InGaNAs [P3m1, #156], (11-20) surface plane, d_slab = 3.8 Å / PBEsol / EA: 3.6 eV
GeSc2Se2Te2 [Imm2, #44] / PET-MAD-S 1.6 (machine-learned potential) / E_f: -1.1 eV atom⁻¹
PtNiGeSi [P21/m, #11] / r²SCAN / shortest interatomic distance: 2.346 angstrom
In3AlGa2N6 [P31m, #157] / PET-OMat-S (machine-learned potential) / average volume per atom: 14 Å³ per atom
ordered Hf0.5Ti0.5O2 [I41/a, #88] / WC (remark: doubtful: it includes the strain energy of another functional's geometry) / ΔH_mix relative to HfO2 (P42/nmc) and TiO2 (P42/nmc): -62.96 meV/atom
ordered Cd0.4Hg0.4Zn0.2S [Imm2, #44] / revPBE+D3 / CBM effective mass: 0.10 m0
w-BN [P63mc, #186], (11-20) surface plane, d_slab = 5.1 Å / PBE / EA: 2.6 eV [experiment: BN (cubic, F-43m): electron affinity = -0.3 eV]
ordered GeS0.4Te0.6 [Cm, #8] / PBEsol / shortest interatomic distance: 2.496 angstrom